DFT results

| formula | system | theory | remark | ¹⁷O quadrupolar coupling constant C_Q [MHz] | EFG tensor asymmetry |
|---|---|---|---|---|---|
| amorphous In-Ga-Zn-O (In:Ga:Zn = 4:1:1) | O atom (bonded to 2 In and 1 Ga; 3.36 Å from the defect) at an O vacancy holding one H (charge -1; as H on metal; the missing O was bonded to 4 In; nearest metals In at 1.8 Å, In at 2.1 Å, In at 2.5 Å, In at 2.5 Å and Ga at 3.4 Å) | r2SCAN | such values missed their lab check; a learned potential made the glass; it may ionize in a larger cell; metals trap two of the electrons, and in HSE06 such forms are almost never as stable as charge +1 | 4.54 | 0.14 |